Computed values

At the r2SCAN+rVV10 level, the reaction Si-O + HCl → Si-Cl + H-O of one molecule with one Si-O bond in amorphous organosilicate dielectric (SiCOH) averaging 0.33 methyl groups per silicon atom (simulated as Si30C10O55H30) (final state, one representative site with initial d(Si–O) = 1.62 Å and ∠Si–O–Si = 137°, attacked Si neighbors 4 O, leaving O neighbors 2 Si) (remark: the glass is a bond-switching model) shows a distance of the departing oxygen atom from the attacked silicon atom of 3.44 angstrom, an internuclear distance r between the attacked silicon and the chlorine of the attacking molecule of 2.06 angstrom, a distance between the Cl of the molecule and the transferred H of 2.23 angstrom and a distance between the leaving O and the transferred H of 0.96 angstrom. According to CCSD(T)//PBE0-D3(BJ), the gas-phase reaction RhCp(vtms)(CO) → RhCp(vtms) + CO (vtms: vinyltrimethylsilane) (remark: not checked against measurements) has a BDE at 298 K of 161.9 kJ/mol. At the r2SCAN+rVV10//rev-vdW-DF2 level, SiH3SiH2* → SiH3* + SiH2* on Si-terminated Mo3Si(110) (remark: the same calculation in rev-vdW-DF2 missed its lab check; an adsorbate has partly split) shows a forward activation barrier from the adsorbed reactant of 0.42 eV. According to ωB97M-V//r2SCAN+rVV10, the reaction NH2* + HCOOH → O2CH* + NH3 (surface group's replacement) on β-phase Si3N4(10-10) with surface group densities of 4.5 nm⁻² (NH2) and 4.5 nm⁻² (NH) (in-plane supercell area 1.32 nm²) (remark: not checked against measurements) has an adsorption energy of the reactant before it reacts (negative values mean binding) of -0.81 eV, a net reaction energy including product desorption, from separated reactants to separated products of -0.59 eV, an E_rxn with the gaseous product still adsorbed, relative to the separated reactants of -0.95 eV and an energy cost of desorbing the gaseous product from the surface of 0.36 eV. At the scalar-relativistic PBE0 level, the Na + Sc system (two neutral atoms in free space) (lowest state identified, atoms colliding head-on, vs. initial relative kinetic energy) (remark: not checked against measurements) shows a distance of closest approach r0 at E = 1000 eV of 0.4086 angstrom and a distance of closest approach r0 at E = 3000 eV of 0.2503 angstrom. At the HSE level, the vacancy–Cu complex (VZn–CuZn) in B4 ZnO (ground-state configuration in each charge state) (remark: not checked against measurements) shows a CTL (0/-1) referenced to the valence band edge, cell volume changed hydrostatically by -1.5% of 0.771 eV, a CTL (0/-1) referenced to the valence band edge, cell volume changed hydrostatically by +1.5% of 0.823 eV, a (0/-1) charge transition level above the VBM at -2% biaxial strain in the (001) plane of 0.762 eV, a (0/-1) charge transition level above the VBM at +2% biaxial strain in the (001) plane of 0.832 eV, a thermodynamic transition level (0/-1) relative to the valence band maximum, uniaxial stress along [100] giving -1% strain, energetically preferred orientation of 0.783 eV and a thermodynamic transition level (0/-1) relative to the valence band maximum, uniaxial stress along [100] giving +1% strain, energetically preferred orientation of 0.789 eV. At the rev-vdW-DF2 level, the reaction MoCp(CO)(NO)* → Mo(CO)(NO)* + (Cp)* on Mo(110) (remark: this method puts whole depositions too far uphill) shows a ΔE of reaction with adsorbates at infinite separation of 0.33 eV. According to PBEsol (partly with r2SCAN force constants) + T-matrix and Boltzmann transport, Sb substituting for B (SbB) in cubic BAs (1 × 10²⁰ cm⁻³ defects in the +1 charge state, 1 unpaired electron each, at 300 K in the relaxation time approximation, excluding scattering by free carriers) (remark: the same calculation in r2SCAN missed its lab check on dopants that give free carriers; leaves out scattering by the defect's spin or reorientation; from a small supercell, whose images affect the defect strongly) has a phonon frequency f_50 at 50% of the accumulated κph of 4.2 THz and a phonon mean free path Λ corresponding to a normalized cumulative thermal conductivity of 50% of 150 nm. At the rev-vdW-DF2 level, TiBr4 on Al-terminated Al3Ti(110) (remark: this method missed its lab check; the program warned about an electronic state) shows a surface binding energy of the adsorbate, Eb (negative if bound) of -2.30 eV and an E_form (ref. Ti(s), HBr(g), H2(g)) of -7.19 eV. According to transition-state theory on ωB97M(2)//PBE0-D3(BJ), the gas-phase reaction MoCp2H2 + H2 → MoCpH3 + CpH (remark: not checked against measurements; the saddle lies below the separated products; far from the other functionals; a ground state's spin is unsure; the products need a change of spin; oxidative addition wasn't searched) has a base-10 logarithm of the per-molecule reaction rate in s⁻¹ at 200 °C and p(co-reactant) = 100 Pa of -28.2, a base-10 logarithm of the per-molecule reaction rate in s⁻¹ at 300 °C and p(co-reactant) = 100 Pa of -21.2 and a base-10 logarithm of the per-molecule reaction rate in s⁻¹ at 400 °C and p(co-reactant) = 100 Pa of -16.3. According to r2SCAN+rVV10, the reaction Si-Si + NH3 → Si-NH2 + H-Si of one molecule with one Si-Si bond in hydrogenated a-Si containing 10 atomic percent hydrogen (represented by H12Si108) (one typical bond, r = 2.37 Å, CN = 4 for the attacked Si and 4 for the leaving Si, all neighbors Si, leaving-atom angles to the bond 90°/96°/116°) (remark: this method missed its lab check on reaction energies; a learned potential made the glass; other bonds change too; some cells of the glass have a lower form) has a reaction energy relative to the gas-phase molecule and the pristine glass (negative = exothermic) of 0.77 eV. At the HSE06 on r2SCAN geometries level, a Zn atom (bonded to 4 O; 3.76 Å from the defect) at interstitial H (charge +1; as a hydroxyl; nearest metals Ga at 2.2 Å, Zn at 2.3 Å, Zn at 2.4 Å, In at 3.1 Å and Ga at 3.1 Å) in InGaZnO4 in a low-density amorphous state at 4.75 g/cm³ (remark: such values missed their lab check; a learned potential made the glass; includes a lasting rearrangement of the glass) shows a QCC C_Q for Zn-67 of 43.2 MHz. At the B2GP-PLYP-D3(BJ)//ωB97X-D3(BJ) level, the gas-phase dissociative electron attachment e⁻ + HfCl(NMe2)2 → HfCl(NMe2) + NMe2⁻ (remark: not checked against measurements; the spin-orbit correction may lower a closed shell slightly too much) shows a 0 K thermochemical limit for the reaction of 3.47 eV. At the r2SCAN+rVV10 level, Sr-substituted anatase TiO2 with 1 Sr on the Ti sublattice and 1 vacancy on the O sublattice per 8 f.u. (energetically preferred among sampled configurations, mechanically free, P1 structure) (remark: not checked against measurements; the anatase cell is probably only metastable; the anatase cell is partly reconstructed) shows a Sr-site ECoN of 6.4, a maximum Sr displacement from the ideal position of 0.76 angstrom and a maximum O displacement from the ideal position of 1.41 angstrom. At the DFT-LDA level, the polar Pca2₁ phase of HfO2 with 3.12 cat.% Mg and compensating vacancies on 1.56% of O sites ((001) film, -2% biaxial strain, Hf31MgO63 SQS cell, single domain, axis 1 = long axis, axis 3 ∥ P (fluorite reference)) (remark: not checked against measurements) shows a stiffness matrix element C44 of 92 GPa, a stiffness matrix element C55 of 102 GPa and a stiffness matrix element C66 of 146 GPa. At the ωB97M-V/C-PCM//B3LYP-D4 level, the breaking of the boron–oxygen bond of B(OH)2–OSi(OH)3, a molecular model of borosilicate glass, by the F⁻ anion in water (3 additional explicit water molecules, 1 M etchant, associative mechanism) (remark: this method missed its lab check) shows an overall free-energy barrier ΔG‡ (25 °C, largest climb from the reactants or any earlier minimum) of 65.2 kJ/mol and a base-10 logarithm of the per-bond Eyring rate in s⁻¹ at 25 °C and an etchant concentration of 1 mol L⁻¹ of 1.4.